NH2/Si(100)-(2×1)-H (one H bonded to each dimer atom), coverage 0.85 per nm², reacted: its N on 2 Si, inserted into a surface bond, and in the surface 1 Si-Si bond opened
functional: rev-vdW-DF2//r2SCAN+rVV10
remark: not checked against measurements; electrons probably enter the slab's conduction band, so it's sensitive to the cell and method; other products may be lower
reaction energy for chemisorption from the gas, with reaction at the surface (negative = exothermic): -2.23 eV

SiH2I2 adsorbed on bare α-Al2O3(0001), coverage 0.73 per nm², reacted: split into SiH (on O), H (on Al) and 2 × I (on Al), 1 Si-H and 2 I-Si bonds opened
functional: RPBE-D3//r2SCAN+rVV10
remark: not checked against measurements; other products may be lower
reaction energy for chemisorption from the gas, with reaction at the surface (negative = exothermic): -5.10 eV

trimethylsiloxy-functionalized α-cristobalite SiO2(101) (2.4 OSiMe3 and 2.4 OH per nm²) with adsorbed SiF4, coverage 0.61 per nm², reacted: split into SiCH3F3 (with CH3 from the surface, unbound) and F (on Si), 1 Si-F bond opened
functional: r2SCAN+rVV10
remark: not checked against measurements; one of several forms of this termination; other products may be lower
reaction energy for chemisorption from the gas, with reaction at the surface (negative = exothermic): -0.96 eV

HCl on GaN(10-10) with every top Ga capped by one NH2 and every top N capped by one H, coverage 1.01 per nm², reacted: split into Cl (unbound) and H (on N), 1 Cl-H bond opened
functional: HSE06-D3//r2SCAN+rVV10
remark: not checked against measurements; other products may be lower
reaction energy for chemisorption from the gas, with reaction at the surface (negative = exothermic): -1.69 eV

SiH(NMe2)3 adsorbed on bare Ru(0001), coverage 0.99 per nm², reacted: split into SiC6H18N3 (on Ru) and H (on Ru), 1 Si-H bond opened
functional: rev-vdW-DF2
remark: the same calculation in r2SCAN+rVV10 missed its lab check; other products may be lower
reaction energy for chemisorption from the gas, with reaction at the surface (negative = exothermic): -3.32 eV

TiCl4 on pristine rutile-type TiO2(110), coverage 0.87 per nm², reacted: split into TiCl2 (on O) and 2 × Cl (on Ti), 2 Ti-Cl bonds opened
functional: RPBE-D3//r2SCAN+rVV10
remark: not checked against measurements; depends on the slab's thickness; other products may be lower
reaction energy for chemisorption from the gas, with reaction at the surface (negative = exothermic): -1.74 eV

GeF4 adsorbed on the clean Cu(111) surface, coverage 1.14 per nm², reacted: split into GeF3 (on Cu) and F (on Cu), 1 Ge-F bond opened
functional: rev-vdW-DF2
remark: the same calculation in r2SCAN+rVV10 missed its lab check; other products may be lower
reaction energy for chemisorption from the gas, with reaction at the surface (negative = exothermic): -1.09 eV

Si2H6/monoclinic HfO2(-111) adsorption system, bare surface, coverage 0.76 per nm², reacted: split into SiH3 (on O) and SiH3 (on Hf), 1 Si-Si bond opened
functional: RPBE-D3//r2SCAN+rVV10
remark: not checked against measurements; other products may be lower
reaction energy for chemisorption from the gas, with reaction at the surface (negative = exothermic): -0.93 eV

HI adsorbed on bare Ir(111), coverage 0.98 per nm², reacted: split into I (on Ir) and H (on Ir), 1 I-H bond opened
functional: r2SCAN+rVV10
remark: this method missed its lab check; other products may be lower
reaction energy for chemisorption from the gas, with reaction at the surface (negative = exothermic): -2.66 eV

BCl3 adsorbed on the clean W(110) surface, coverage 0.88 per nm², reacted: split into BCl (on W) and 2 × Cl (on W), 2 B-Cl bonds opened
functional: r2SCAN+rVV10
remark: this method missed its lab check; other products may be lower
reaction energy for chemisorption from the gas, with reaction at the surface (negative = exothermic): -4.75 eV

N2O adsorbed on the clean Rh(111) surface, coverage 1.01 per nm², reacted: split into N2 (on Rh) and O (on Rh), 1 N-O bond opened
functional: r2SCAN+rVV10
remark: this method missed its lab check; other products may be lower
reaction energy for chemisorption from the gas, with reaction at the surface (negative = exothermic): -3.43 eV

XeF2 adsorption on AlN(0001) covered by NH2 on 0.75 and NH3 on 0.25 of the top Al atoms, coverage 1.00 per nm², reacted: split into Xe (unbound), F (unbound) and F (on Al), 2 Xe-F bonds opened
functional: rev-vdW-DF2//r2SCAN+rVV10
remark: not checked against measurements; the slab has an unscreened polarization field; other products may be lower
reaction energy for chemisorption from the gas, with reaction at the surface (negative = exothermic): -4.17 eV

H2O2 adsorbed at the bare TiN(111) surface terminated by Ti atoms, coverage 1.08 per nm², reacted: split into 2 × OH (on Ti), 1 O-O bond opened
functional: r2SCAN+rVV10
remark: this method missed its lab check; the slab's magnetism is unchecked; the slab's magnetism is probably much exaggerated
reaction energy for chemisorption from the gas, with reaction at the surface (negative = exothermic): -9.13 eV

In(NMe2)3 adsorbed on hydroxylated wurtzite ZnO(10-10), with 3.0 terminal OH, 3.0 bridging OH and 3.0 H2O per nm², coverage 0.75 per nm², reacted: InC6H20N3O (with H2O from the surface, on O and Zn)
functional: ωB97M-V//r2SCAN+rVV10
remark: not checked against measurements; counts from the monomer, though the vapour can be largely dimers; other products may be lower
reaction energy for chemisorption from the gas, with reaction at the surface (negative = exothermic): -2.66 eV

HCOOH adsorbed on Si0.5Ge0.5(100)-(2×1), with one H on each dimer atom, coverage 0.82 per nm², reacted: CH3O2 (with H from the surface, on Si)
functional: rev-vdW-DF2//r2SCAN+rVV10
remark: not checked against measurements; one random arrangement of the alloy; other products may be lower
reaction energy for chemisorption from the gas, with reaction at the surface (negative = exothermic): -0.95 eV

ZrCl4 adsorbed on hydroxylated bixbyite In2O3(111) with 3.4 × 10¹⁴ bridging OH per cm², coverage 0.56 per nm², reacted: split into ZrCl3 (on In and O) and Cl (on In), 1 Zr-Cl bond opened
functional: RPBE-D3//r2SCAN+rVV10
remark: not checked against measurements; other products may be lower
reaction energy for chemisorption from the gas, with reaction at the surface (negative = exothermic): -2.61 eV

XeF2 on pristine rutile-type SnO2(110), coverage 0.78 per nm², reacted: split into XeF (on O) and F (on Sn), 1 Xe-F bond opened
functional: RPBE-D3//r2SCAN+rVV10
remark: not checked against measurements; depends on the slab's thickness; other products may be lower
reaction energy for chemisorption from the gas, with reaction at the surface (negative = exothermic): -1.70 eV

SiMe3Cl adsorbed on bare α-MoO3(010), coverage 0.77 per nm², reacted: split into SiC2H6Cl (on O) and CH3O (with O from the surface, unbound), 1 Si-C bond opened
functional: ωB97M-V//r2SCAN+rVV10
remark: not checked against measurements; other products may be lower
reaction energy for chemisorption from the gas, with reaction at the surface (negative = exothermic): -0.74 eV

CF2/θ-TaN(0001) with a full monolayer of NH on the next-layer N positions, coverage 1.12 per nm², reacted: CHF2 (with H from the surface, on N)
functional: r2SCAN+rVV10
remark: not checked against measurements; an idealized termination; other products may be lower
reaction energy for chemisorption from the gas, with reaction at the surface (negative = exothermic): -3.35 eV

hydroxylated monoclinic ZrO2(-111) (4.5 bridging OH per nm²) with adsorbed WCl6, coverage 0.75 per nm², reacted: split into WCl5 (on O and Zr) and Cl (on Zr), 1 W-Cl bond opened
functional: rev-vdW-DF2//r2SCAN+rVV10
remark: not checked against measurements; other products may be lower
reaction energy for chemisorption from the gas, with reaction at the surface (negative = exothermic): -3.02 eV

F2 on clean NiAl(110), coverage 1.08 per nm², reacted: split into 2 × F (on Al), 1 F-F bond opened
functional: RPBE
remark: the same calculation in r2SCAN+rVV10 missed its lab check
reaction energy for chemisorption from the gas, with reaction at the surface (negative = exothermic): -6.82 eV